* CaBi2ZrO6 (R-3): HSE06+BSE refractive index at 589 nm with excitons 2.497